ZrHf₂S₅Te (P3m1), neutral zirconium vacancy (V_Zr), 36-atom supercell, referenced to the pure elements; PET-OMat-S (machine-learned potential) (remark: doubtful: it includes the strain energy of another functional's geometry); defect formation energy 7.99 eV
PtSeTe (P3m1), neutral antisite platinum on the selenium sublattice (Pt_Se), 27-atom supercell, referenced to the pure elements; DFT-PBEsol; defect formation energy 0.59 eV
NbTaC₂ (R-3m), neutral tantalum vacancy (V_Ta), 28-atom supercell, referenced to the pure elements; PW91 (remark: doubtful: it includes the strain energy of another functional's geometry); defect formation energy 3.95 eV
AlGaInSb₃ (P1), neutral antisite gallium on the indium sublattice (Ga_In) (site 1 of 2), 24-atom supercell, referenced to the pure elements; SCAN (remark: doubtful: it includes the strain energy of another functional's geometry); defect formation energy 0.13 eV
AlBP2 (R3m), neutral Li interstitial, 28-atom cell, from the pure elements; DFT-PBEsol; defect formation energy 0.46 eV
TiPbBa₂O₆ (Fm-3m), neutral antisite lead on the barium sublattice (Pb_Ba), 30-atom supercell, referenced to the pure elements; SevenNet-l3i5 (machine-learned potential); defect formation energy 4.17 eV
SnSi₂ (P3m1), neutral silicon self-interstitial (Siᵢ), Sn-rich limit, 24-atom supercell; PET-MAD-S 1.6 (machine-learned potential); defect formation energy 3.11 eV
Hf₂Se₃Te (P3m1), neutral antisite selenium on the tellurium sublattice (Se_Te), 24-atom supercell, referenced to the pure elements; PBE+D3(BJ); defect formation energy -0.79 eV
GaIn₃Sc₃N₇ (Cm), neutral nitrogen vacancy (V_N) (site 2 of 7), 42-atom supercell, referenced to the pure elements; SevenNet-0 (machine-learned potential); defect formation energy 1.12 eV
W₄S₃Se₅ (P3m1), neutral tungsten vacancy (V_W) (site 1 of 4), 36-atom supercell, referenced to the pure elements; DFT-PBE (remark: doubtful: it includes the strain energy of another functional's geometry); defect formation energy 4.81 eV
AlGaCu₂O₄ (P-3m1), neutral gallium vacancy (V_Ga), 32-atom supercell, referenced to the pure elements; MACE-MPA-0 (machine-learned potential); defect formation energy 6.06 eV
Ge₃Si₃N₈ (R3), neutral nitrogen vacancy (V_N) (next to 1 Ge and 2 Si), 28-atom supercell, referenced to the pure elements; DFT-PBE (remark: doubtful: it includes the strain energy of another functional's geometry); defect formation energy 3.62 eV
MoS₃ (Imma), neutral molybdenum vacancy (V_Mo), Mo-rich limit, 32-atom supercell; PET-MAD-S 1.6 (machine-learned potential); defect formation energy 2.81 eV
MoNbS₂Se₂ (P-6m2), neutral antisite sulfur on the selenium sublattice (S_Se), 24-atom supercell, referenced to the pure elements; optB88-vdW (remark: doubtful: it includes the strain energy of another functional's geometry); defect formation energy -0.70 eV
V₂Nb₃TaC₆ (C2/m), neutral carbon self-interstitial (Cᵢ), 36-atom supercell, referenced to the pure elements; DFT-PBEsol; defect formation energy 3.18 eV
TiSeTe (P-3m1), neutral antisite selenium on the tellurium sublattice (Se_Te), +1% biaxial epitaxial strain on (0001) (ordered-phase indexing), 24-atom simulation cell, elemental phases as reference; PBE+D3(BJ); defect formation energy -0.48 eV